DFT results

tetragonal Cs3Pb2I2Br5 (space group I4/mmm); r²SCAN+rVV10; theoretical smallest valence-to-conduction band separation at the same k-point 2.25 eV; theoretical band gap including spin-orbit coupling 1.30 eV